First-principles data

r2SCAN+SOC gives Sn2PtFeTa2 (I-42d, No. 122) (remark: The undoped crystal's own electrons and holes change the coefficient by 10 μV/K or more up to 10¹⁹ per cm³ at 900 K, and the second set's often at heavier doping and lower temperature too. Those values hang on the gap, and on giving electrons and holes the same relaxation time. HSE06 gives these bands a gap of 1.33 eV) an undoped electrical conductivity over relaxation time at 600 K of 0.0015 ×10¹⁸ per Ω m s and an undoped electrical conductivity over relaxation time at 900 K of 0.050 ×10¹⁸ per Ω m s.
r2SCAN+U predicts that MgMn2SnO6 (R3) (at 600 K) has a median mean free path of heat carriers of 23 nm, a median v_g (heat carriers) of 3.7 km s⁻¹ and a median relaxation time τ of the heat carriers of 5.2 ps.